VF₃·3H₂O (R3m, #160) by r2SCAN+U+rVV10 => highest phonon frequency 3480 cm-1, highest longitudinal phonon frequency at gamma 3480 cm-1, mean phonon frequency 960 cm-1, Debye temperature of the mean phonon frequency 1842 K, widest phonon gap 1547 cm-1, zero point energy 178.6 meV/atom
AgScP₂S₆ (P-31c, #163) by r2SCAN+rVV10 => highest phonon frequency 603 cm-1, highest longitudinal phonon frequency at gamma 599 cm-1, mean phonon frequency 256 cm-1, Debye temperature of the mean phonon frequency 491 K, widest phonon gap 111 cm-1, zero point energy 47.6 meV/atom
SrLaAgS₃ (strontium lanthanum silver sulfide) (P2₁/m, #11) by r2SCAN+rVV10 => highest phonon frequency 303 cm-1, highest longitudinal phonon frequency at gamma 303 cm-1, mean phonon frequency 157 cm-1, Debye temperature of the mean phonon frequency 301 K, widest phonon gap 0 cm-1, zero point energy 29.2 meV/atom
KHg₂O₂I (P6₂22, #180) by r2SCAN+rVV10 => highest phonon frequency 676 cm-1, highest longitudinal phonon frequency at gamma 676 cm-1, mean phonon frequency 201 cm-1, Debye temperature of the mean phonon frequency 385 K, widest phonon gap 135 cm-1, zero point energy 37.3 meV/atom
SrNi₃Pd₄O₁₂ (strontium nickel palladium oxide) (Im-3, #204) by r2SCAN+U (remark: has imaginary modes; may be too low, without LO-TO splitting) => highest phonon frequency 616 cm-1
ScWN₃ (scandium tungsten nitride) (P2₁/m, #11) by DFT (r2SCAN) => highest phonon frequency 998 cm-1, highest longitudinal phonon frequency at gamma 977 cm-1, mean phonon frequency 417 cm-1, Debye temperature of the mean phonon frequency 801 K, widest phonon gap 0 cm-1, zero point energy 77.6 meV/atom
intermetallic DyCuCd (P-62m, #189) by DFT (r2SCAN) => highest phonon frequency 195 cm-1, mean phonon frequency 107 cm-1, Debye temperature of the mean phonon frequency 204 K, widest phonon gap 25 cm-1, zero point energy 19.8 meV/atom, isochoric specific heat at 298 K 0.216 J/(g K)
BeGeN2 (Pna21) by DFT (r2SCAN) => highest phonon frequency 933 cm-1, highest longitudinal phonon frequency at gamma 933 cm-1, mean phonon frequency 545 cm-1, Debye temperature of the mean phonon frequency 1045 K, widest phonon gap 79 cm-1, zero point energy 101.4 meV/atom
C₁₈H₁₄CuN₈ (P-1, #2) by r2SCAN+rVV10 => highest phonon frequency 3240 cm-1, mean phonon frequency 1051 cm-1, Debye temperature of the mean phonon frequency 2017 K, widest phonon gap 788 cm-1, zero point energy 195.5 meV/atom, isochoric specific heat at 298 K 1.06 J/(g K)
calcium indate (CaIn₂O₄) (Pnma, #62) by DFT (r2SCAN) => highest phonon frequency 660 cm-1, highest longitudinal phonon frequency at gamma 660 cm-1, mean phonon frequency 309 cm-1, Debye temperature of the mean phonon frequency 593 K, widest phonon gap 9 cm-1, zero point energy 57.5 meV/atom
Cs₂Li₃GaO₄ (cesium lithium gallium oxide) (Ibam, #72) by DFT (r2SCAN) => highest phonon frequency 656 cm-1, highest longitudinal phonon frequency at gamma 647 cm-1, mean phonon frequency 313 cm-1, Debye temperature of the mean phonon frequency 600 K, widest phonon gap 0 cm-1, zero point energy 58.2 meV/atom
Co3N (P6322) by DFT (r2SCAN) => highest phonon frequency 608 cm-1, mean phonon frequency 284 cm-1, Debye temperature of the mean phonon frequency 545 K, widest phonon gap 170 cm-1, zero point energy 52.9 meV/atom, isochoric specific heat at 298 K 0.437 J/(g K)
TlV₃O₆(SeO₃)₂ (P6₃, #173) by r2SCAN+rVV10 => highest phonon frequency 976 cm-1, highest longitudinal phonon frequency at gamma 973 cm-1, mean phonon frequency 392 cm-1, Debye temperature of the mean phonon frequency 751 K, widest phonon gap 117 cm-1, zero point energy 72.8 meV/atom
wurtzstannite Cu₂HgGeS₄ by DFT (r2SCAN) => highest phonon frequency 392 cm-1, highest longitudinal phonon frequency at gamma 392 cm-1, mean phonon frequency 193 cm-1, Debye temperature of the mean phonon frequency 369 K, widest phonon gap 56 cm-1, zero point energy 35.8 meV/atom
CoAs₂O₄ (P4₂/m, #84) by r2SCAN+U => highest phonon frequency 816 cm-1, mean phonon frequency 340 cm-1, Debye temperature of the mean phonon frequency 652 K, widest phonon gap 66 cm-1, zero point energy 63.2 meV/atom, isochoric specific heat at 298 K 0.498 J/(g K)
Ba₂Sb (barium antimonide) (I4/mmm, #139) by r2SCAN+rVV10 => highest phonon frequency 115 cm-1, mean phonon frequency 70 cm-1, Debye temperature of the mean phonon frequency 133 K, widest phonon gap 0 cm-1, zero point energy 12.9 meV/atom, isochoric specific heat at 298 K 0.187 J/(g K)
Sr₂MnN₃ (strontium manganese nitride) (Cmce, #64) by DFT (r2SCAN) => highest phonon frequency 900 cm-1, highest longitudinal phonon frequency at gamma 900 cm-1, mean phonon frequency 321 cm-1, Debye temperature of the mean phonon frequency 617 K, widest phonon gap 165 cm-1, zero point energy 59.8 meV/atom
Lu₃ScO₆ (lutetium scandium oxide) (R-3, #148) by DFT (r2SCAN) => highest phonon frequency 671 cm-1, mean phonon frequency 329 cm-1, Debye temperature of the mean phonon frequency 632 K, widest phonon gap 40 cm-1, zero point energy 61.3 meV/atom, isochoric specific heat at 298 K 0.297 J/(g K)
ZnAlON (Pmc2₁, #26) by DFT (r2SCAN) => highest phonon frequency 904 cm-1, highest longitudinal phonon frequency at gamma 904 cm-1, mean phonon frequency 426 cm-1, Debye temperature of the mean phonon frequency 816 K, widest phonon gap 9 cm-1, zero point energy 79.1 meV/atom
BaAg₂S₂ (barium silver sulfide) (P-3m1, #164) by DFT (r2SCAN) => highest phonon frequency 267 cm-1, mean phonon frequency 124 cm-1, Debye temperature of the mean phonon frequency 238 K, widest phonon gap 35 cm-1, zero point energy 23.1 meV/atom, isochoric specific heat at 298 K 0.287 J/(g K)
CaSnI₄ (calcium tin iodide) (C2/m, #12) by r2SCAN+rVV10 => highest phonon frequency 209 cm-1, highest longitudinal phonon frequency at gamma 209 cm-1, mean phonon frequency 87 cm-1, Debye temperature of the mean phonon frequency 166 K, widest phonon gap 20 cm-1, zero point energy 16.1 meV/atom
LaSc3S6 (P21/m) by DFT (r2SCAN) => highest phonon frequency 392 cm-1, highest longitudinal phonon frequency at gamma 392 cm-1, mean phonon frequency 212 cm-1, Debye temperature of the mean phonon frequency 407 K, widest phonon gap 0 cm-1, zero point energy 39.5 meV/atom
Zr₄ON₃ (Cmmm, #65) by DFT (r2SCAN) => highest phonon frequency 614 cm-1, mean phonon frequency 314 cm-1, Debye temperature of the mean phonon frequency 602 K, widest phonon gap 65 cm-1, zero point energy 58.4 meV/atom, isochoric specific heat at 298 K 0.382 J/(g K)
SrMg5Bi4 (P-3m1) by r2SCAN+rVV10 => highest phonon frequency 275 cm-1, highest longitudinal phonon frequency at gamma 243 cm-1, mean phonon frequency 133 cm-1, Debye temperature of the mean phonon frequency 256 K, widest phonon gap 0 cm-1, zero point energy 24.8 meV/atom